Calculated properties

crystal & space group & theory & remark & ΔE$_{mix}$ vs. Fm$\bar{3}$m Cs$_{2}$ThI$_{6}$ and Fm$\bar{3}$m Cs$_{2}$ThBr$_{6}$ [meV atom⁻¹] \\
\hline
Cs₂ThI₂Br₄ & No. 139 & r2SCAN+SOC & doubtful: it includes the strain energy of another functional's geometry & 3.780 \\